r2SCAN+DMFT at 600 K with no U on the anions run on CaFe2O4-type NaTi2O4 finished: ratio of DMFT to DFT optical spectral weight up to 0.5 eV = 68 %, T_vis of a 10 nm metal film from DMFT = 93 %, α_sol (flat surface, DMFT) = 80.4 %, optical absorption coefficient α at λ = 5000 nm (DMFT) = 16.1 per μm, DMFT reflectance at 5000 nm = 62 %, E_g from paramagnetic DMFT optics = 0.0 eV
r2SCAN+DMFT at 600 K with no U on the anions run on hexagonal NaBa3Ru2O9 (P6_3/mmc) finished: ratio of DMFT to DFT optical spectral weight up to 0.5 eV = 70 %, visible light transmittance of a 10 nm film (DMFT) = 69.1 %, solar absorptance α_s of the smooth metallic surface (DMFT) = 77 %, optical absorption coefficient α at λ = 633 nm (DMFT) = 9.9 per μm, DMFT reflectance at 633 nm = 19 %, E_g from paramagnetic DMFT optics = 0.0 eV
r2SCAN+DMFT at 600 K with no U on the anions run on tetragonal calcium nickel nitride (P4_2/mmc) finished: ratio of DMFT to DFT optical spectral weight up to 0.5 eV = 84 %, visible light transmittance of a 10 nm film (DMFT) = 68.4 %, solar absorptance α_s of the smooth metallic surface (DMFT) = 59 %, optical absorption coefficient α at λ = 633 nm (DMFT) = 20.4 per μm, DMFT reflectance at 633 nm = 29 %, E_g from paramagnetic DMFT optics = 0.0 eV
r2SCAN+DMFT at 600 K with no U on the anions run on monoclinic Ti6ON5 (C2/m) finished: ratio of DMFT to DFT optical spectral weight up to 0.5 eV = 93 %, T_vis of a 10 nm metal film from DMFT = 55 %, α_sol (flat surface, DMFT) = 27.2 %, optical absorption coefficient α at λ = 5000 nm (DMFT) = 49.3 per μm, DMFT reflectance at 5000 nm = 93 %, E_g from paramagnetic DMFT optics = 0.0 eV